First-principles data

Formula & Space group & Case & Theory & Remark & Result \\
\hline
cubic MoC & Fm-3m & keeping the VC lattice & PBE & doubtful & average v_F 6.993 10⁵ m/s \\
tetragonal CuLi2CsO2 & I4/mmm & - & MACE-MPA-0 (machine-learned potential) & - & formation energy -1.3 eV/atom \\
cubic SnTi2PbO6 & Fm-3m & - & SevenNet-0 (machine-learned potential) & - & average volume per atom 12 Å³/atom \\
trigonal ReTaS3Se & P3m1 & - & LDA & - & density of electronic states g(E) within roughly 0.2 eV on either side of the Fermi level 0.756 states/eV per atom \\
rhombohedral Sc3GaO6 & R3 & - & r²SCAN & - & unit-cell edge length a 5.262 Å; cell length c 14.06 Å; D_calc 4.439 g/cc; average distance from each atom to its closest neighbor 2.016 Å; distance from gallium to the closest atom in its first coordination shell 1.962 Å; distance from Ga to its farthest first-shell neighbor 2.096 Å \\
tetragonal Hg3BeO4 & I-42m & - & PBEsol & doubtful & density of electronic states g(E) within roughly 0.2 eV on either side of the Fermi level 0.090 states/eV per atom \\
rutile GeO2 & P42/mnm & (001) in-plane biaxial strain of +0.5% & PET-OMAD-S (machine-learned potential) & - & strain energy per atom 0.519 meV atom⁻¹; average in-plane stress (σ_xx + σ_yy)/2 (tensile > 0) 1.745 GPa \\
thortveitite-type In2Ge2O7 & C2/m & - & PBE & - & average electron effective mass 0.24 m₀ \\